Crystal  Symmetry  Case  measured  Method  Remark  Result
geikielite (MgTiO3)  -  temperature: 300  thermal conductivity 6.7 W/(m K) (ceramic, 298 K, 1.7% porosity)  Boltzmann equation in r2SCAN  -  avg. lattice thermal conductivity (LTC) at 300 K with the r2SCAN meta-GGA 12.0 W/m·K; lattice thermal conductivity along the least conductive direction at 300 K (BTE, r2SCAN) 11.42 W/m·K; max/min LTC anisotropy at 300 K (DFT-r2SCAN + BTE) 1.07; average phonon broadening relative to mode frequency at 300 K from the BTE with the r2SCAN functional 1.8 %; relative coherence contribution to the lattice thermal conductivity at 300 K (BTE, r2SCAN) 5 %
CsK2PtGe4  Pmmn  -  -  a learned potential, on a structure that the potential relaxed and DFT didn't  -  equilibrium volume V0 from ML force field relaxation only (no DFT relaxation) 30.20 Å^3/atom; energy of formation ΔEf from a machine-learned interatomic potential at the geometry optimized with that potential rather than DFT -0.225 eV/atom; machine-learned force field energy above the hull of competing phases (MLFF-optimised geometry, not optimised by DFT) 71 meV/atom
Hf3Cl10  Cm  -  -  r2SCAN+rVV10  -  average volume per atom 25 Å^3/atom
BeWN2  P6_3mc  -  -  r2SCAN, averaged at 300 K  -  average hole effective mass 0.44 mₑ
YIr2Si2  I4/mmm  -  -  r²SCAN  -  E_f -1.2 eV/atom
Pm3AgSnS7  P6_3  -  -  r²SCAN  without LO-TO splitting  highest phonon wavenumber at q = 0 (without LO–TO splitting) 393 cm⁻¹
ScRh5Ge3  P6_3/m  -  -  r²SCAN  -  average volume per atom 15 Å^3/atom
Hf3O4F4  Cmmm  -  -  HSE06  without LO-TO splitting  highest phonon wavenumber at q = 0 (without LO–TO splitting) 860 cm⁻¹
Nb3Mo4Pd  Im-3m  -  -  rev-vdW-DF2  -  density ρ 9.83 g/cm3; electronic DOS g(EF) 1.15 per eV per atom
CsZnPS4  I-4  -  -  r2SCAN+rVV10  -  average volume per atom 27 Å^3/atom
La3GaBr3  Pm-3m  -  -  r2SCAN+rVV10  -  total magnetic moment per atom 0.0 μB/atom
LaMgSnH  P4/nmm  -  -  r²SCAN  -  total magnetic moment per atom 0.0 μB/atom
defect chalcopyrite HgIn2Se4  -  -  -  r²SCAN  -  electron band mass 0.14 mₑ
InGa2AsTe3  Cm  temperature: 300, bands: hse06, carriers: holes, doping: 19  -  strained cells' levels (r2SCAN, without spin-orbit coupling)  -  valence-band deformation potential 2.9 eV
SrCuPH  P4/nmm  -  -  r²SCAN  -  average volume per atom 17 Å^3/atom
ZrNiAl-type LaPdSn  -  -  -  phonons alone in r2SCAN, at 300 K  -  electron mean free path λ at 300 K (r2SCAN) 11.8 nm